CdFe2O4 (space group Imma) was studied in DFT-HSE06, where its lattice constant a equals 6.064 Å, its lattice constant b equals 6.156 Å, its lattice constant c equals 8.733 Å, its density equals 5.870 g/cm³ and its mean distance to the nearest neighbour equals 1.963 Å. As measured, CdFe2O4 (spinel, Fd-3m) has a density of 5.76 g/cm³ (X-ray density). Ni5Ge (space group C2/m) (+2% biaxial strain in the (100) plane, other dimensions held) was studied in DFT-PBEsol, where its density of states within about 0.2 eV of the Fermi level equals 1.365 states/eV per atom, its spin polarisation near the Fermi level equals -25.61 %, its largest spin moment on one atom equals 0.188 μB, its energy relative to the unstrained cell equals 12.63 meV/atom and its mean in-plane stress, positive in tension equals 8.949 GPa. Within DFT-PBEsol, ZrNbMn4 (space group F-43m) (up-up-down-down magnetic structure) is found to have a density of states within about 0.2 eV of the Fermi level of 1.823 states/eV per atom, a largest spin moment on one atom of 0.000 μB and an energy relative to the parallel start of 18.47 meV per Mn atom. TiTa2Mo (space group Pm-3m) was studied in EAM (force field), where its bulk modulus equals 175 GPa. Within DFT-HSE06, K2FeO2F4 (space group C2/m) (remark: doubtful: two programs disagree under PBEsol) is found to have a volume of 14.5 Å³/atom. Cu4ZnCdSn2S8 (space group C2) ((001)-plane biaxial strain: +1%) was studied in PET-OMat-S (machine-learned potential), where its energy relative to the unstrained cell equals 1.429 meV/atom and its mean in-plane stress, positive in tension equals 1.107 GPa. In5P2Sb3 (space group Immm) was studied in DFT-r2SCAN, where its formation energy equals -0.03 eV/atom. Within DFT-PBEsol, FeCo2PtN (space group P4/mmm) (at 9 GPa) is found to have a volume of 10.3 Å³/atom. HfSnPt2Se8 (space group P2/m) was studied in rev-vdW-DF2, where its volume equals 23.5 Å³/atom. BaMg5Ni2 (space group Immm) was studied in DFT-r2SCAN, where its density equals 3.474 g/cm³, its mean distance to the nearest neighbour equals 2.732 Å, its lattice constant a equals 4.289 Å, its lattice constant b equals 8.083 Å, its lattice constant c equals 10.38 Å and its mean distance from the Ni site to its 7 nearest neighbours equals 2.690 Å. Within HISS, Mg5Ag6Al (space group Immm) (in the Mg5Ag6In lattice) is found to have a density of states within about 0.4 eV of the Fermi level of 0.234 states/eV per atom. BaYLiTe3 (space group P21/m) was studied in TASK, where its mean electron effective mass equals 0.43 m_e. ScRu2P2 (space group I4/mmm) was studied in DFT-r2SCAN, where its volume equals 14.7 Å³/atom. TiMo2Se6 (space group P3m1) (+1.8% [1-100]/[11-20] shear strain) was studied in r2SCAN+D3(BJ), where its mean distance to the nearest neighbour equals 2.530 Å, its shortest distance from Se to its first shell of neighbours equals 2.528 Å and its longest distance from Se to its first shell of neighbours equals 2.546 Å. BaZnGa2In (space group I-4m2) was studied in SOGGA, where its volume equals 22.6 Å³/atom. Within r2SCAN+D3(BJ), AgAu3Ga4O8 (space group R-3m) (on the lattice of AgAu3In4O8) (remark: doubtful: the gap is so narrow that the bands may be crossed or inverted) is found to have a calculated band gap of 0.13 eV.